With HSE06 + transition-state theory with a kT/h prefactor, we obtain for V_O near the Al2O3/InAs(001) interface (In-terminated InAs) (0.4 Å into the amorphous Al2O3 from interface 1, the upper cation-terminated (001) face of InAs against Al2O3, total charge 0, reaction: the O vacancy + H2 → 2 H on its cations) (remark: one path at one site in one model; the H2 is bound to the site; an end point may not be fully relaxed; may include a change elsewhere in the stack; not checked against measurements) a log10(k_reverse [s⁻¹]) at 125 °C, incl. ZPE of 0.5 and a log10(k_reverse [s⁻¹]) at 400 °C, incl. ZPE of 5.8.
Calculations on the F-Hf pair (F_i–Hf_In) in bixbyite indium(III) oxide (space group Ia-3, No. 206) (charge 0, on the In site with 6 O at 2.13 to 2.23 Å) with r2SCAN (remark: such values missed their lab check, which had only other elements) yield a mean initial-state In 3d binding energy shift of 2 atoms at 2.9 Å from the defect centre, relative to the pristine crystal of 0.04 eV, an In 3d EB(defective) − EB(pristine) in the initial-state picture for an atom 3.1 Å from the defect centre of 0.14 eV, an In 3d EB(defective) − EB(pristine) in the initial-state picture for an atom 3.9 Å from the defect centre of -0.19 eV, an In 3d EB(defective) − EB(pristine) in the initial-state picture for an atom 4.2 Å from the defect centre of 0.17 eV and an In 3d EB(defective) − EB(pristine) in the initial-state picture for an atom 5.3 Å from the defect centre of -0.20 eV.
With r2SCAN+rVV10, we obtain for the etch step NF3(g) → F (on 1 Ge) + NF2 (on 1 O) (NF3 breaking its N-F bond) on bare rutile GeO2(110) (1.07 nm² cell) (remark: sensitive to the slab's thickness; charges from the smooth valence density) a Σq_Bader (gas-derived atoms, TS) of -0.09 e and a summed Bader partial charge of the atoms supplied by the gas (after reaction, before product desorption) of -0.54 e.
With r2SCAN+rVV10, we obtain for Bi on S's site in 1T-HfS2 (space group P-3m1) (remark: the spin is unsure) a number of unpaired spins in charge state +5 of 0.0, a number of unpaired spins in charge state +4 of 1, a number of unpaired spins in charge state +3 of 0.0, a number of unpaired spins in charge state +1 of 2, a number of unpaired spins in charge state 0 of 1 and a number of unpaired spins in charge state -1 of 0.0.